First-principles data

monoclinic Al5 As1 Ga3 N7 [Cm, no. 8], Sn on the Ga site (Sn_{Ga}) (site 1 of 3), 1-in-6 replacement by AM05 (remark: doubtful: it includes the strain energy of another functional's geometry) → substitutional energy 2.04 eV
rhombohedral Cd5 S1 Se3 Te1(11-20) surface [R3m, no. 160], 8.6 Å slab by HSE06 → E_vac − E_CBM 3.97 eV
tetragonal Al5 Ni2 Zr1(100) surface [I4/mmm, no. 139], 6.0 Å slab by PBEsol (remark: doubtful: the k-mesh, or the interpolation on it, may be too coarse) → WF 4.45 eV
orthorhombic Ca1 Pb4 S5 [Immm, no. 71] by PBEsol → bulk modulus 60 GPa
tetragonal Ag1 Pd2 Sc2 [P4/mbm, no. 127] by PET-OMAD-S (machine-learned potential) → single-crystal elastic constant C44 42.49 GPa, ν_VRH 0.348, longitudinal wave speed c_L in a polycrystal 4.495 km/s, transverse acoustic velocity v_T in polycrystalline form 2.169 km/s, Debye temperature from elastic constants 277.7 K
monoclinic Pt2 Se3 [C2/m, no. 12], neutral Se monovacancy (V_{Se}) (site 2 of 3), 30-atom supercell, Se-rich conditions by PET-OMat-S (machine-learned potential) (remark: doubtful: it includes the strain energy of another functional's geometry) → defect formation enthalpy ΔH_f 1.50 eV
tetragonal Cl5 F1 Rb2 Re1 [I4mm, no. 107] by r²SCAN+rVV10 → largest single-site spin moment (m_max) 1.623 Bohr magnetons
triclinic Fe1 O5 P1 Zn1 [P-1, no. 2] by r²SCAN+rVV10 → largest single-site spin moment (m_max) 3.944 Bohr magnetons
PtCu2Al [I-4m2] by r2SCAN → length of lattice vector a 3.765 Å, unit-cell parameter c 7.332 Å
orthorhombic Ba1 Ga5 Zn2 [Immm, no. 71] by PET-MAD-S 1.6 (machine-learned potential) → bulk modulus 53 GPa
orthorhombic Ag2 Nb3 [Fmmm, no. 69] by r2SCAN → cell volume per atom 17.7 Å3/atom
MoIr2 [I41/amd], (001) surface, 17.3 Å film by HLE17 (remark: doubtful: the run may have ended in a false, metastable or unconverged electronic or spin state) → WF 5.46 eV
CsGaSe2 [C2/c], neutral Cs vacancy, 32-atom cell by r2SCAN → average outward movement of the atoms coordinating the defect site 0.018 Å, greatest distance moved by any host atom 0.290 Å
rhombohedral C1 Y5 [R-3m, no. 166], P on the C site (P_{C}), 1-in-4 replacement by LDA → density of electronic states g(E) within roughly 0.4 eV on either side of the Fermi level 1.305 states/eV per atom
rhombohedral Au4 Ca2 Mg1 Sr1 [R-3m, no. 166] by HSE06 → density of electronic states g(E) within roughly 0.2 eV on either side of the Fermi level 0.460 states/eV per atom
trigonal Hg1 S5 Se1 Zn5 [P3m1, no. 156], Cl on the S site (Cl_{S}) (site 5 of 5), 1-in-20 replacement by r²SCAN+D3(BJ) (remark: doubtful) → substitutional energy 1.54 eV
tetragonal Hf1 Ir2 Sc1(110) surface [P4/mmm, no. 123], 6.6 Å slab by HSE06 → WF 4.35 eV
monoclinic Cd8 Mg1 S2 Se4 Sn1 Te4 [P2/m, no. 10] by PET-OMat-S (machine-learned potential) (remark: doubtful: the cell and its end members may not have kept one structure) → mixing energy relative to Cd4SnSTe2Se2 and Cd4MgSTe2Se2 in the C2/m structure 1.586 meV/atom
orthorhombic In2 La3 [Immm, no. 71] by SCAN+rVV10 → density of electronic states g(E) within roughly 0.4 eV on either side of the Fermi level 0.792 states/eV per atom
tetragonal Ge2 Pd3 Pt4 Si2 Ti1 [I4mm, no. 107] by r2SCAN → density of electronic states g(E) within roughly 0.4 eV on either side of the Fermi level 0.429 states/eV per atom, mixing energy relative to Pt2Pd2SiGe and Pt2Ti2SiGe in the P4mm structure 48.06 meV/atom
tetragonal Al5 Co4 Fe1 [P4/mmm, no. 123] by PBEsol → bulk modulus 194 GPa
rhombohedral Lu1 Na1 Se2(11-20) surface [R-3m, no. 166], 10.0 Å slab by HSE06 → theoretical E_g^dir 2.614 eV
cubic Co3 Ir1 Mn4 Rh4 Si4 [P-43m, no. 215] by r2SCAN → density of electronic states g(E) within roughly 0.4 eV on either side of the Fermi level 0.229 states/eV per atom, spin polarisation in the vicinity of the Fermi level 91.79 %, largest single-site spin moment (m_max) 3.632 Bohr magnetons, mixing energy relative to MnRhCoSi and MnRhIrSi in the F-43m structure -3.091 meV/atom
orthorhombic N4 Sc3 Zr1 [Cmmm, no. 65], neutral Zr monovacancy (V_{Zr}), 32 atoms per supercell by r2SCAN → density of electronic states g(E) within roughly 0.4 eV on either side of the Fermi level 0.011 states/eV per atom
monoclinic Nb1 O4 Sc1 [C2/c, no. 15] by r2SCAN (remark: doubtful) → directional harmonic mean hole mass ⟨1/m_h*⟩⁻¹ 2.538 mₑ
Co2Zn2Ga [P4/mbm], (100) surface, 11.8 Å film by PBEsol → density of electronic states g(E) within roughly 0.2 eV on either side of the Fermi level 0.598 states/eV per atom, spin polarisation in the vicinity of the Fermi level -33.94 %, largest single-site spin moment (m_max) 1.228 Bohr magnetons
tetragonal Co1 Hf4 P1(101) surface [P4/mcc, no. 124], 6.1 Å slab by HSE06 (remark: doubtful: it includes the strain energy of another functional's geometry) → E_surf 1.93 J m-2
rhombohedral Ni2 Pd1 Sc4 Zn1 [R-3m, no. 166], Mn on the Sc site (Mn_{Sc}) (next to 4 Ni, 1 Pd and 3 Zn), 1-in-16 replacement by BEEF-vdW (remark: doubtful: it includes the strain energy of another functional's geometry) → substitutional energy 1.08 eV
F4 Ni1 Sr1, (010)-oriented slab, film thickness ~7 Å, plane indexed on the ordered lattice by HSE06 (remark: not the ground state) → E_vac − E_CBM 2.46 eV
monoclinic Al2 Ga1 In1 S2 Se2 [Cm, no. 8] by r²SCAN+D3(BJ) → directional harmonic mean hole mass ⟨1/m_h*⟩⁻¹ 0.423 mₑ
hexagonal C1 Fe1 N2 [P6_3/mmc, no. 194] by HSE06 (remark: not the ground state) → total magnetic moment per atom 1.00 μB per atom
Sn3O4 [P21/c] by r²SCAN+rVV10 → electron band mass 0.53 mₑ